With mBEEF, we obtain for Pb6HgSe7 (I4/mmm) a heat of formation of -0.44 eV/atom.
With PBEsol, we obtain for monoclinic Ca2AuGa3 (Cm) a lowest zone-centre optic mode frequency (negative when imaginary) of 71.67 1/cm, an EPC constant λ of 0.359 and an electronic mean free path at T = 300 K of 7.450 nm.
Calculations on tetragonal ordered AlP0.75As0.25 (P-4m2) (+2% equibiaxial strain in (001)) with PBEsol on HSE06 bands + spin-orbit coupling (remark: doubtful) yield a direction-averaged μ_e at 300 K of 560.8 cm²/(V s), an out-of-plane component of the electron mobility μ_n under in-plane strain (300 K) of 269.3 cm²/(V s) and a ⟨μ_h⟩ in the strained plane (300 K) of 196.5 cm²/(V s).
Calculations on triclinic MgGaAlSeS2Te (P1) with HSE06 yield a heat of formation of -1.00 eV/atom.
Calculations on monoclinic CaZn2H3O3F3 (Cm) with PBEsol yield a maximum phonon frequency at Γ (simulation cell) of 3259 1/cm and an energy of mixing ΔE_mix (reference states: CaHOF and ZnHOF, both in space group R3m) of 2.783 meV atom⁻¹.
With PET-MAD-S 1.6 (machine-learned potential), we obtain for cubic LiMoOsIn (F-43m) a compression modulus of 167 GPa.
With HISS, we obtain for tetragonal TiNbGe2As2 (P4mm) a N(E) within ~0.2 eV of E_F of 0.201 states/eV per atom.
With PBEsol, we obtain for NbIr7 (Fm-3m) a lowest zone-centre optic mode frequency (negative when imaginary) of 101.5 1/cm, an EPC constant λ of 0.443 and an electronic mean free path at T = 300 K of 7.356 nm.